Calculated properties

Q: What does DFT-r2SCAN give for an H atom (neighbours Zn at 1.63 Å (which has 3 O), Zn at 1.69 Å (3 O), Zn at 2.20 Å (3 O); nearest O at 2.74 and 2.77 Å) at an O vacancy holding one H (charge -1; as H on metal; the missing O was bonded to 4 Zn; nearest metals Zn at 1.8 Å, Zn at 1.8 Å, Zn at 2.0 Å, Zn at 2.1 Å and Zn at 2.9 Å) in non-crystalline In-Zn oxide of metal composition In:Zn = 1:2 (remark: such values missed their lab check, which had only other elements; a learned potential made the glass; it may ionize in a larger cell; metals trap two of the electrons, and in HSE06 such forms are almost never as stable as charge +1)?
A: The quadrupole coupling C_Q of ²H is 0.056 MHz and the field-gradient asymmetry η is 0.70.

Task: estimate the LAK on r2SCAN geometries result for an H atom (of a hydroxyl; nearest O at 0.982 and 1.91 Å; its O has Ga at 1.95 Å (which has 5 O), In at 2.18 Å (6 O), In at 2.51 Å (5 O)) at interstitial H (charge -1; as a hydroxyl; nearest metals Ga at 2.5 Å, In at 2.6 Å, In at 2.7 Å, In at 3.0 Å and In at 3.2 Å) in amorphous multicomponent oxide with In, Ga and Zn cations in a mole ratio of 2:3:1 (remark: such values missed their lab check, which had only other elements; a learned potential made the glass; it may ionize in a larger cell; metals trap two of the electrons, and in HSE06 such forms are almost never as stable as charge +1).
Answer: quadrupole coupling C_Q of ²H 0.242 MHz and field-gradient asymmetry η 0.09

Task: estimate the HSE06 on r2SCAN geometries result for an H atom (neighbours Ga at 1.60 Å (which has 3 O), Zn at 1.84 Å (4 O); nearest O at 2.45 and 2.48 Å) at interstitial H (charge -1; as H on metal; nearest metals Ga at 1.6 Å, Zn at 1.8 Å, In at 2.5 Å, Zn at 2.7 Å and Ga at 3.1 Å) in amorphous multicomponent oxide with In, Ga and Zn cations in a mole ratio of 4:1:1 (remark: such values missed their lab check, which had only other elements; a learned potential made the glass; usually not the lowest form at this charge; includes a lasting rearrangement of the glass).
Answer: quadrupole coupling C_Q of ²H 0.081 MHz and field-gradient asymmetry η 0.25

Q: What does DFT-r2SCAN give for an H atom (neighbours Ga at 1.69 Å (which has 4 O), Zn at 1.85 Å (4 O), Zn at 1.87 Å (5 O); nearest O at 2.23 and 2.33 Å) at an O vacancy with one H 3.9 Å away (charge -1; as H on metal; the missing O was bonded to 1 Ga and 3 Zn; the metals nearest to the vacant site are Ga at 1.6 Å, Zn at 1.6 Å, Ga at 2.0 Å, Ga at 3.2 Å and Ga at 3.3 Å) in amorphous multicomponent oxide with In, Ga and Zn cations in a mole ratio of 1:3:2 (remark: such values missed their lab check, which had only other elements; a learned potential made the glass; it may ionize in a larger cell; metals trap two of the electrons, and in HSE06 such forms are almost never as stable as charge +1)?
A: The quadrupole coupling C_Q of ²H is -0.039 MHz and the field-gradient asymmetry η is 0.57.

Q: What does DFT-r2SCAN give for an H atom (neighbours Zn at 1.54 Å (which has 3 O), Ga at 1.74 Å (4 O); nearest O at 2.28 and 2.45 Å) at an O vacancy with one H 3.9 Å away (charge -1; as H on metal; the missing O was bonded to 2 Ga and 1 Zn; the metals nearest to the vacant site are Ga at 1.3 Å, Ga at 2.1 Å, In at 2.1 Å, Ga at 3.3 Å and Ga at 3.4 Å) in amorphous multicomponent oxide with In, Ga and Zn cations in a mole ratio of 1:2:1 (remark: such values missed their lab check, which had only other elements; a learned potential made the glass; metals trap two of the electrons, and in HSE06 such forms are almost never as stable as charge +1)?
A: The quadrupole coupling C_Q of ²H is 0.087 MHz and the field-gradient asymmetry η is 0.33.

Q: What does LAK on r2SCAN geometries give for an H atom (neighbours In at 1.76 Å (which has 5 O), In at 2.43 Å (6 O); nearest O at 2.41 and 2.65 Å) at an O vacancy holding one H (charge -1; as H on metal; the missing O was bonded to 2 In and 1 Ga; nearest metals In at 1.6 Å, Ga at 1.8 Å, In at 2.2 Å, In at 3.5 Å and In at 3.5 Å) in non-crystalline In-Ga oxide of metal composition In:Ga = 2:1 (remark: such values missed their lab check, which had only other elements; a learned potential made the glass; it may ionize in a larger cell; metals trap two of the electrons, and in HSE06 such forms are almost never as stable as charge +1)?
A: The quadrupole coupling C_Q of ²H is 0.051 MHz and the field-gradient asymmetry η is 0.11.

Q: What does LAK on r2SCAN geometries give for an H atom (of a hydroxyl; nearest O at 0.994 and 3.28 Å; its O has Ga at 1.91 Å (which has 4 O), Zn at 1.93 Å (3 O); H at 1.54 Å) at two interstitial H from a split H2 (charge 0; as one H on metal and a hydroxyl; the metals nearest to either H are Zn at 1.6 Å, Ga at 2.5 Å, Zn at 2.5 Å, Ga at 3.2 Å and In at 3.7 Å) in underdense amorphous InGaZnO4 of density 4.75 g/cm³ (remark: such values missed their lab check, which had only other elements; a learned potential made the glass)?
A: The quadrupole coupling C_Q of ²H is 0.216 MHz and the field-gradient asymmetry η is 0.07.

Q: What does LAK on r2SCAN geometries give for an H atom (neighbours Ga at 1.66 Å (which has 4 O), Zn at 1.84 Å (4 O); nearest O at 2.47 and 2.49 Å) at an O vacancy holding one H (charge -1; as H on metal; the missing O was bonded to 2 Ga and 1 Zn; nearest metals Zn at 1.7 Å, Ga at 1.9 Å, Zn at 2.5 Å, Zn at 3.0 Å and Ga at 3.1 Å) in non-crystalline Ga-Zn oxide of metal composition Ga:Zn = 1:1 (remark: such values missed their lab check, which had only other elements; a learned potential made the glass; metals trap two of the electrons; includes a lasting rearrangement of the glass)?
A: The quadrupole coupling C_Q of ²H is 0.046 MHz and the field-gradient asymmetry η is 0.82.

Task: estimate the LAK on r2SCAN geometries result for an H atom (neighbours In at 1.85 Å (which has 4 O), In at 2.12 Å (5 O), In at 2.25 Å (5 O); nearest O at 2.56 and 2.58 Å) at an O vacancy holding two H (charge 0; as two H on metals; the missing O was bonded to 3 In; nearest metals In at 2.0 Å, In at 2.1 Å, In at 2.2 Å, In at 3.3 Å and Zn at 3.3 Å) in non-crystalline In-Zn oxide of metal composition In:Zn = 5:1 (remark: such values missed their lab check, which had only other elements; a learned potential made the glass).
Answer: quadrupole coupling C_Q of ²H 0.054 MHz and field-gradient asymmetry η 0.38

Task: estimate the LAK on r2SCAN geometries result for an H atom (neighbours Zn at 1.62 Å (which has 3 O), Zn at 1.80 Å (4 O); nearest O at 2.51 and 2.73 Å) at interstitial H (charge -1; as H on metal; nearest metals Zn at 1.6 Å, Zn at 1.8 Å, Zn at 3.0 Å, Zn at 3.0 Å and Zn at 3.2 Å) in amorphous Ga-Zn oxide (Ga:Zn = 1:5) (remark: such values missed their lab check, which had only other elements; a learned potential made the glass; usually not the lowest form at this charge).
Answer: quadrupole coupling C_Q of ²H 0.063 MHz and field-gradient asymmetry η 0.32

Q: What does HSE06 on r2SCAN geometries give for an H atom (neighbours Ga at 1.63 Å (which has 4 O); nearest O at 2.56 and 2.61 Å) at interstitial H (charge -1; as H on metal; nearest metals Ga at 1.6 Å, In at 2.9 Å, In at 3.1 Å, Zn at 3.2 Å and In at 3.3 Å) in amorphous multicomponent oxide with In, Ga and Zn cations in a mole ratio of 10:1:1 (remark: such values missed their lab check, which had only other elements; a learned potential made the glass; the structure isn't a minimum in HSE06; usually not the lowest form at this charge)?
A: The quadrupole coupling C_Q of ²H is 0.060 MHz and the field-gradient asymmetry η is 0.04.

Task: estimate the HSE06 on r2SCAN geometries result for an H atom (of a hydroxyl; nearest O at 0.999 and 1.71 Å; its O has Zn at 2.01 Å (which has 4 O), Zn at 2.06 Å (4 O), In at 2.17 Å (5 O)) at an O vacancy holding two H (charge +2; as one H on metal and a hydroxyl; the missing O was bonded to 4 Zn; nearest metals Zn at 1.9 Å, Zn at 2.0 Å, Zn at 2.2 Å, Zn at 2.4 Å and Zn at 2.7 Å) in amorphous In-Zn oxide (In:Zn = 1:5) (remark: such values missed their lab check, which had only other elements; a learned potential made the glass).
Answer: quadrupole coupling C_Q of ²H 0.195 MHz and field-gradient asymmetry η 0.04

Task: estimate the DFT-r2SCAN result for an H atom (of a hydroxyl; nearest O at 0.977 and 1.81 Å; its O has Ga at 1.91 Å (which has 5 O), Zn at 1.91 Å (4 O)) at interstitial H (charge -1; as a hydroxyl; nearest metals Ga at 2.3 Å, Zn at 2.4 Å, Ga at 2.6 Å, Ga at 3.1 Å and Zn at 3.2 Å) in amorphous Ga-Zn oxide (Ga:Zn = 5:1) (remark: such values missed their lab check, which had only other elements; a learned potential made the glass; metals trap two of the electrons).
Answer: quadrupole coupling C_Q of ²H 0.252 MHz and field-gradient asymmetry η 0.13

Task: estimate the HSE06 on r2SCAN geometries result for an H atom (neighbours Zn at 1.70 Å (which has 3 O), Zn at 1.75 Å (4 O); nearest O at 2.58 and 2.83 Å) at an O vacancy with one H 4.8 Å away (charge -1; as H on metal; the missing O was bonded to 1 In and 2 Zn; the metals nearest to the vacant site are In at 1.4 Å, Zn at 2.0 Å, Zn at 2.5 Å, Zn at 3.1 Å and Zn at 3.3 Å) in amorphous multicomponent oxide with In, Ga and Zn cations in a mole ratio of 1:1:2 (remark: such values missed their lab check, which had only other elements; a learned potential made the glass; metals trap two of the electrons, and in HSE06 such forms are almost never as stable as charge +1).
Answer: quadrupole coupling C_Q of ²H -0.038 MHz and field-gradient asymmetry η 0.70

Task: estimate the LAK on r2SCAN geometries result for an H atom (neighbours In at 1.80 Å (which has 4 O); nearest O at 2.64 and 2.75 Å) at an O vacancy with one H 2.6 Å away (charge -1; as H on metal; the missing O was bonded to 2 In and 1 Ga; the metals nearest to the vacant site are Ga at 1.6 Å, In at 1.9 Å, In at 2.0 Å, Ga at 3.6 Å and In at 3.7 Å) in amorphous In-Ga oxide (In:Ga = 1:1) (remark: such values missed their lab check, which had only other elements; a learned potential made the glass; metals trap two of the electrons, and in HSE06 such forms are almost never as stable as charge +1).
Answer: quadrupole coupling C_Q of ²H 0.049 MHz and field-gradient asymmetry η 0.02

Q: What does HSE06 on r2SCAN geometries give for an H atom (neighbours In at 1.89 Å (which has 4 O), In at 2.01 Å (5 O); nearest O at 2.40 and 2.51 Å) at an O vacancy holding one H (charge -1; as H on metal; the missing O was bonded to 1 In and 2 Ga; nearest metals Ga at 1.6 Å, In at 1.7 Å, Ga at 2.2 Å, Ga at 3.3 Å and In at 3.4 Å) in amorphous In-Ga oxide (In:Ga = 1:5) (remark: such values missed their lab check, which had only other elements; a learned potential made the glass; metals trap two of the electrons, and in HSE06 such forms are almost never as stable as charge +1; includes a lasting rearrangement of the glass)?
A: The quadrupole coupling C_Q of ²H is 0.037 MHz and the field-gradient asymmetry η is 0.79.

Q: What does HSE06 on r2SCAN geometries give for an H atom (neighbours Ga at 1.62 Å (which has 4 O), Zn at 1.66 Å (3 O); nearest O at 2.45 and 2.62 Å) at an O vacancy holding one H (charge -1; as H on metal; the missing O was bonded to 1 In, 1 Ga and 2 Zn; nearest metals Ga at 1.8 Å, Zn at 1.8 Å, In at 2.4 Å, Zn at 2.4 Å and Ga at 2.6 Å) in amorphous multicomponent oxide with In, Ga and Zn cations in a mole ratio of 3:2:1 (remark: such values missed their lab check, which had only other elements; a learned potential made the glass; it may ionize in a larger cell; metals trap two of the electrons, and in HSE06 such forms are almost never as stable as charge +1)?
A: The quadrupole coupling C_Q of ²H is 0.093 MHz and the field-gradient asymmetry η is 0.24.

Q: What does LAK on r2SCAN geometries give for an H atom (neighbours Ga at 1.55 Å (which has 3 O), Ga at 2.16 Å (5 O); nearest O at 2.58 and 2.63 Å) at an O vacancy holding one H (charge +1; as H on metal; the missing O was bonded to 1 In and 3 Ga; nearest metals Ga at 1.9 Å, Ga at 2.1 Å, Ga at 2.5 Å, In at 2.5 Å and Ga at 3.2 Å) in amorphous multicomponent oxide with In, Ga and Zn cations in a mole ratio of 1:4:1 (remark: such values missed their lab check, which had only other elements; a learned potential made the glass)?
A: The quadrupole coupling C_Q of ²H is 0.091 MHz and the field-gradient asymmetry η is 0.07.

Q: What does LAK on r2SCAN geometries give for an H atom (neighbours Zn at 1.67 Å (which has 3 O), Zn at 1.70 Å (2 O); nearest O at 2.58 and 2.75 Å) at an O vacancy holding one H (charge -1; as H on metal; the missing O was bonded to 1 Ga and 3 Zn; nearest metals Zn at 1.5 Å, Ga at 1.7 Å, Zn at 2.0 Å, Zn at 2.3 Å and Ga at 3.4 Å) in amorphous In-Ga-Zn oxide (In:Ga:Zn = 1:3:6) (remark: such values missed their lab check, which had only other elements; a learned potential made the glass; metals trap two of the electrons, and in HSE06 such forms are almost never as stable as charge +1)?
A: The quadrupole coupling C_Q of ²H is 0.059 MHz and the field-gradient asymmetry η is 0.40.

Task: estimate the LAK on r2SCAN geometries result for an H atom (of a hydroxyl; nearest O at 0.967 and 2.71 Å; its O has Zn at 2.02 Å (which has 4 O), Zn at 2.09 Å (4 O), In at 2.33 Å (6 O)) at interstitial H (charge +1; as a hydroxyl; nearest metals Zn at 2.4 Å, Zn at 2.5 Å, Zn at 2.5 Å, In at 2.8 Å and Zn at 2.9 Å) in non-crystalline In-Zn oxide of metal composition In:Zn = 2:1 (remark: such values missed their lab check, which had only other elements; a learned potential made the glass).
Answer: quadrupole coupling C_Q of ²H 0.304 MHz and field-gradient asymmetry η 0.01

Task: estimate the HSE06 on r2SCAN geometries result for an H atom (neighbours In at 1.81 Å (which has 5 O), In at 1.94 Å (4 O); nearest O at 2.63 and 2.68 Å) at an O vacancy holding one H (charge +1; as H on metal; the missing O was bonded to 2 In and 1 Ga; nearest metals In at 2.0 Å, Ga at 2.0 Å, In at 2.1 Å, Ga at 3.2 Å and Zn at 3.6 Å) in amorphous multicomponent oxide with In, Ga and Zn cations in a mole ratio of 2:1:2 (remark: such values missed their lab check, which had only other elements; a learned potential made the glass; includes a lasting rearrangement of the glass).
Answer: quadrupole coupling C_Q of ²H 0.081 MHz and field-gradient asymmetry η 0.02

Q: What does DFT-r2SCAN give for an H atom (neighbours Ga at 1.65 Å (which has 4 O), Zn at 1.69 Å (3 O); nearest O at 2.63 and 2.64 Å) at an O vacancy holding one H (charge +1; as H on metal; the missing O was bonded to 2 Ga and 1 Zn; nearest metals Zn at 1.7 Å, Ga at 1.8 Å, Ga at 3.1 Å, Ga at 3.3 Å and Ga at 3.3 Å) in non-crystalline Ga-Zn oxide of metal composition Ga:Zn = 2:1 (remark: such values missed their lab check, which had only other elements; a learned potential made the glass)?
A: The quadrupole coupling C_Q of ²H is 0.083 MHz and the field-gradient asymmetry η is 0.26.

Task: estimate the HSE06 on r2SCAN geometries result for an H atom (of a hydroxyl; nearest O at 0.970 and 2.29 Å; its O has In at 2.21 Å (which has 5 O), In at 2.24 Å (6 O), In at 2.25 Å (6 O)) at an O vacancy holding two H (charge +2; as one H on metal and a hydroxyl; the missing O was bonded to 3 In and 1 Ga; nearest metals In at 2.1 Å, Ga at 2.2 Å, In at 2.2 Å, In at 2.5 Å and In at 3.4 Å) in non-crystalline In-Ga oxide of metal composition In:Ga = 3:1 (remark: such values missed their lab check, which had only other elements; a learned potential made the glass).
Answer: quadrupole coupling C_Q of ²H 0.291 MHz and field-gradient asymmetry η 0.04

Task: estimate the HSE06 on r2SCAN geometries result for an H atom (neighbours Ga at 1.69 Å (which has 3 O), Ga at 1.79 Å (3 O); nearest O at 2.66 and 2.82 Å) at an O vacancy holding one H (charge +1; as H on metal; the missing O was bonded to 3 Ga; nearest metals Ga at 1.7 Å, Ga at 1.9 Å, Ga at 2.8 Å, Ga at 2.9 Å and Ga at 3.2 Å) in amorphous Ga2O3 (remark: such values missed their lab check, which had only other elements; a learned potential made the glass).
Answer: quadrupole coupling C_Q of ²H 0.068 MHz and field-gradient asymmetry η 0.37